Computed values

## GaBO2S (Ima2)
PBE+D3(BJ) results
remark: doubtful: it includes the strain energy of another functional's geometry
formation energy per atom: -1.5 eV atom⁻¹

## trigonal TaNbC (P3m1)
PET-OMAD-S (machine-learned potential) results
Hill shear modulus: 91.03 GPa
Young's modulus (Voigt–Reuss–Hill average): 238.5 GPa
C11: 384.7 GPa
C12: 107.4 GPa
C13: 131.2 GPa
C33: 372.8 GPa

## rhombohedral ordered Al0.5In1.5O3 (R3), -0.8% biaxial strain in the (0001) plane
PET-OMat-S (machine-learned potential) results
mean atomic volume: 12 Å³ per atom

## GaBNP (P-6m2), -1.2% biaxial strain in the (0001) plane
CHGNet 0.3.0+D3(BJ) (machine-learned potential) results
mean atomic volume: 15 Å³ per atom